Simulation summary

According to r2SCAN, Ba3Bi2TeO9 in P-3c1 has a hydrostatic pressure coefficient of the energy gap of -23.7 meV/GPa, a calculated slope of Eg versus the natural logarithm of volume of 2.44 eV, a calculated volume deformation potential of the minimum direct band gap of 1.71 eV and a bulk modulus (K) of 103 GPa.

At the r2SCAN level, Ba2ZnSe2F2 in P-4m2 shows a hydrostatic pressure coefficient of the energy gap of 39.8 meV/GPa, a calculated slope of Eg versus the natural logarithm of volume of -2.07 eV, a calculated volume deformation potential of the minimum direct band gap of -2.07 eV and a bulk modulus (K) of 52.0 GPa.

According to r²SCAN+U, alpha-SrCr2O4 has a hydrostatic pressure coefficient of the energy gap of 8.3 meV/GPa, a calculated slope of Eg versus the natural logarithm of volume of -1.12 eV, a calculated volume deformation potential of the minimum direct band gap of -1.40 eV, a d(log moment)/d(log volume) of 0.20 and a bulk modulus (K) of 134 GPa.

At the r²SCAN+rVV10 level, C10H12CoNO7P in P-1 shows a hydrostatic pressure coefficient of the energy gap of -127 meV/GPa, a calculated slope of Eg versus the natural logarithm of volume of 2.71 eV, a calculated volume deformation potential of the minimum direct band gap of 2.72 eV, a d(log moment)/d(log volume) of 0.00 and a bulk modulus (K) of 21.4 GPa.